crystal & space group & case & theory & magnetic moment [μB/atom] \\
\hline
BaIrSiO$_6$ & P312 & applied [0001]–[11$\bar{2}$0] shear of +4.5% & DFT-LDA & 0.08 \\
InCr4NiSe8 & F-43m & +2.25% uniaxial strain along [001], other dimensions held & HSE06 hybrid DFT & 0.93 \\
MnPd2In & Fm-3m & +3% biaxial strain in the (001) plane, other dimensions held & DFT-LDA & 1.04 \\
Mn$_6$ZnSn & Pm & at p = 8 GPa & r2SCAN meta-GGA & 0.03 \\
Mn$_2$AuCuN & P4/mmm & - & WC & 0.00 \\
IrPtCo$_6$Si$_4$ & Pm & (001) plane strained biaxially by -0.5% & r2SCAN meta-GGA & 0.39 \\
CrRh$_2$S$_4$ & Fd$\bar{3}$m & - & DFT-LDA & 0.00 \\
MnFe3Co3 & Fmm2 & - & r2SCAN meta-GGA & 2.45 \\